DFT results

amorphous oxide of In and Zn in the atomic ratio 1:2, Zn atom (neighbours O at 1.95, 1.97 and 2.04 Å; H at 1.71 Å; nearest metal Zn at 2.89 Å; 1.71 Å from the defect) at an O vacancy holding one H (charge -1; as H on metal; the missing O was bonded to 2 In and 2 Zn; nearest metals Zn at 1.9 Å, In at 2.1 Å, In at 2.3 Å, Zn at 2.7 Å and Zn at 3.2 Å) by LAK on r2SCAN geometries (remark: such values missed their lab check; a learned potential made the glass; it may ionize in a larger cell; metals trap two of the electrons, and in HSE06 such forms are almost never as stable as charge +1) → C_Q(⁶⁷Zn) 23.7 MHz, electric field gradient asymmetry parameter 0.60
amorphous oxide of In and Zn in the atomic ratio 1:5, Zn atom (bonded to 4 O; 2.44 Å from the defect) at an O vacancy holding two H (charge +2; as one H on metal and a hydroxyl; the missing O was bonded to 4 Zn; nearest metals Zn at 1.9 Å, Zn at 2.0 Å, Zn at 2.2 Å, Zn at 2.4 Å and Zn at 2.7 Å) by DFT-r2SCAN (remark: such values missed their lab check; a learned potential made the glass) → C_Q(⁶⁷Zn) -28.9 MHz, electric field gradient asymmetry parameter 0.40
amorphous Ga-Zn oxide (Ga:Zn = 1:5), Zn atom (bonded to 4 O; 3.75 Å from the defect) at interstitial H (charge +1; as a hydroxyl; nearest metals Zn at 2.4 Å, Zn at 2.5 Å, Zn at 2.5 Å, Zn at 2.6 Å and Zn at 2.6 Å) by HSE06 on r2SCAN geometries (remark: such values missed their lab check; a learned potential made the glass) → C_Q(⁶⁷Zn) 20.4 MHz